First-principles data

## orthorhombic AgNCO [Cmcm], +2% biaxial strain in the (100) plane, other dimensions held
HSE06+D3 results
remark: doubtful: it relaxed to a cell whose proportions differ from the given one's by over 8%
calculated smallest direct gap: 3.674 eV
energy relative to the unstrained cell: 1.464 meV/atom
mean in-plane stress, positive in tension: 1.034 GPa

## orthorhombic ordered Sr2Al0.5Ga1.5O5 [Fmm2]
DD-RSH-CAM results
calculated smallest direct gap: 5.486 eV